[r²SCAN+rVV10] F12 Hg1 Sb2 [R-3]: crystallographic density Dx = 5.34 g/cc, E_hull (compound itself excluded from the hull) = 5 meV per atom, E_coh per atom = 3.46 eV per atom
[r2SCAN] Hf5As4 [I4/m]: crystallographic density Dx = 9.82 g/cc, E_hull (compound itself excluded from the hull) = 188 meV per atom, E_coh per atom = 5.70 eV per atom, electronic density of states at the Fermi level N(EF) = 0.46 per eV per atom
[r²SCAN+rVV10] Cs3 O1 Sb1 [P-4m2]: crystallographic density Dx = 4.56 g/cc, E_hull (compound itself excluded from the hull) = 84 meV per atom, E_coh per atom = 2.62 eV per atom
[r²SCAN+rVV10] Ir1 Os1 S1 Sb1 Se1 Te1 [P2_1]: crystallographic density Dx = 10.73 g/cc, E_hull (compound itself excluded from the hull) = 86 meV per atom, E_coh per atom = 4.91 eV per atom
[HSE06] Ga2 Mg1 Pt2 [P-3m1]: crystallographic density Dx = 10.85 g/cc, E_hull (compound itself excluded from the hull) = 7 meV per atom
[r2SCAN] Sr2BeSi [R3m]: crystallographic density Dx = 2.95 g/cc, E_hull (compound itself excluded from the hull) = 88 meV per atom, E_coh per atom = 3.28 eV per atom, electronic density of states at the Fermi level N(EF) = 0.26 per eV per atom
[r²SCAN+rVV10] Ge2SbTe4 [R-3m]: crystallographic density Dx = 6.28 g/cc, E_hull (compound itself excluded from the hull) = 35 meV per atom, E_coh per atom = 3.03 eV per atom, electronic density of states at the Fermi level N(EF) = 0.44 per eV per atom; vs experiment: Ge2SbTe4 (amorphous): density = 5.9 g/cm³ (film, X-ray reflectometry)
[r2SCAN] Cd2GeSiP4 [I-4]: crystallographic density Dx = 4.27 g/cc, E_hull (compound itself excluded from the hull) = 0 meV per atom, E_coh per atom = 3.26 eV per atom
[r2SCAN] Ba10 O26 P6 [P-3]: crystallographic density Dx = 4.76 g/cc, E_hull (compound itself excluded from the hull) = 14 meV per atom, E_coh per atom = 5.79 eV per atom
[r²SCAN+rVV10] F8 Ta1 Tl1 [C2/c]: crystallographic density Dx = 6.09 g/cc, E_hull (compound itself excluded from the hull) = 48 meV per atom, E_coh per atom = 4.65 eV per atom
[r²SCAN+rVV10] CsNi6In4Sb4 [P6/mmm]: crystallographic density Dx = 7.25 g/cc, E_hull (compound itself excluded from the hull) = 15 meV per atom, E_coh per atom = 3.77 eV per atom, electronic density of states at the Fermi level N(EF) = 0.56 per eV per atom
[r²SCAN+rVV10] Ba2 H4 Pd1 [I4/mmm]: crystallographic density Dx = 5.26 g/cc, E_hull (compound itself excluded from the hull) = 20 meV per atom, E_coh per atom = 3.23 eV per atom
[r²SCAN+rVV10] O6 Rb1 Th1 Ti1 Y1 [P4/nmm]: crystallographic density Dx = 6.40 g/cc, E_hull (compound itself excluded from the hull) = 16 meV per atom, E_coh per atom = 6.93 eV per atom
[r²SCAN+rVV10] Cs2 Li2 Rb1 Te2 [P4/nmm]: crystallographic density Dx = 3.59 g/cc, E_hull (compound itself excluded from the hull) = 25 meV per atom, E_coh per atom = 2.58 eV per atom, electronic density of states at the Fermi level N(EF) = 0.16 per eV per atom
[r2SCAN] B1 Li1 O4 Zn2 [Pmn2_1]: crystallographic density Dx = 4.64 g/cc, E_coh per atom = 4.81 eV per atom
[r2SCAN] O6 Pb1 Sn2 [P4_2/mnm]: crystallographic density Dx = 7.83 g/cc, E_hull (compound itself excluded from the hull) = 10 meV per atom, E_coh per atom = 4.45 eV per atom
[r2SCAN] Zr2WSi2 [P4/mbm]: crystallographic density Dx = 8.24 g/cc, E_hull (compound itself excluded from the hull) = 27 meV per atom, E_coh per atom = 6.51 eV per atom, electronic density of states at the Fermi level N(EF) = 0.28 per eV per atom
[r2SCAN] C2 Hf4 S3 [R3m]: crystallographic density Dx = 9.19 g/cc, E_hull (compound itself excluded from the hull) = 93 meV per atom, E_coh per atom = 6.96 eV per atom, electronic density of states at the Fermi level N(EF) = 0.50 per eV per atom
[r²SCAN+rVV10] K1 Sb1 Te1 [P2_1/m]: crystallographic density Dx = 4.22 g/cc, E_hull (compound itself excluded from the hull) = 72 meV per atom, E_coh per atom = 2.71 eV per atom
[r2SCAN] Ge1 Li1 N4 Na1 W1 [I-4]: crystallographic density Dx = 5.58 g/cc, E_hull (compound itself excluded from the hull) = 156 meV per atom, E_coh per atom = 4.65 eV per atom
[r2SCAN] C8 Na1 Ta7 Yb2 [P-3m1], no spin: crystallographic density Dx = 11.86 g/cc, E_coh per atom = 7.31 eV per atom, electronic density of states at the Fermi level N(EF) = 0.435 per eV per atom
[optB86b-vdW] rhombohedral Bi2Te3 [R-3m]: crystallographic density Dx = 7.66 g/cc, E_hull (compound itself excluded from the hull) = -55 meV per atom; vs experiment: density = 7.74 g/cm³ (tellurobismuthite)
[r2SCAN] Ga1 Ge1 Ni4 [Pmn2_1]: crystallographic density Dx = 9.13 g/cc, E_hull (compound itself excluded from the hull) = -3 meV per atom, E_coh per atom = 4.53 eV per atom, electronic density of states at the Fermi level N(EF) = 0.35 per eV per atom
[r2SCAN] Cr1 Dy2 O6 [C2/c]: crystallographic density Dx = 7.18 g/cc, E_hull (compound itself excluded from the hull) = -19 meV per atom
[r2SCAN] Pd1 Ta6 Te1 [Cmcm]: crystallographic density Dx = 14.11 g/cc, E_hull (compound itself excluded from the hull) = 70 meV per atom, E_coh per atom = 6.90 eV per atom, electronic density of states at the Fermi level N(EF) = 0.70 per eV per atom
[PBEsol] LaZr4Ru3Sn [P4/nmm]: crystallographic density Dx = 8.18 g/cc, E_hull (compound itself excluded from the hull) = 36 meV per atom, electronic density of states at the Fermi level N(EF) = 0.77 per eV per atom
[r²SCAN+rVV10] Li6 Mg1 Te4 [R-3m]: crystallographic density Dx = 3.77 g/cc, E_hull (compound itself excluded from the hull) = 22 meV per atom, E_coh per atom = 3.09 eV per atom
[r²SCAN+rVV10] Ge2 Ni11 Se4 [P4mm]: crystallographic density Dx = 7.96 g/cc, E_hull (compound itself excluded from the hull) = 24 meV per atom, E_coh per atom = 4.58 eV per atom, electronic density of states at the Fermi level N(EF) = 0.45 per eV per atom
[r²SCAN+U+rVV10] K2 Mo2 O10 W1 [P2_12_12_1]: crystallographic density Dx = 4.69 g/cc, E_hull (compound itself excluded from the hull) = 20 meV per atom
[r²SCAN+rVV10] Ac1 La1 N2 [Pc], no spin: crystallographic density Dx = 8.21 g/cc, E_coh per atom = 5.89 eV per atom
[r2SCAN] SrAl2S4 [I422]: crystallographic density Dx = 2.71 g/cc, E_hull (compound itself excluded from the hull) = 27 meV per atom, E_coh per atom = 4.64 eV per atom
[r2SCAN] TlCu6Pd25S14 [Cm]: crystallographic density Dx = 8.54 g/cc, E_hull (compound itself excluded from the hull) = 37 meV per atom, E_coh per atom = 3.98 eV per atom, electronic density of states at the Fermi level N(EF) = 0.32 per eV per atom